## Mg2SnPbS2Se2 (Cm), -1% uniaxial strain along [001]
PET-OMAD-S (machine-learned potential) results
volume: 22 Å³ per atom